a-InGaZnO₄, O atom (bonded to 2 In and 2 Zn; 3.70 Å from the defect) at interstitial H (charge +1; as a hydroxyl; nearest metals Ga at 2.3 Å, In at 2.6 Å, Ga at 2.6 Å, Zn at 2.7 Å and Ga at 2.9 Å) | r²SCAN (remark: such values missed their lab check; a learned potential made the glass) | ¹⁷O QCC (C_Q): -3.21 MHz | electric-field-gradient (EFG) asymmetry η: 0.68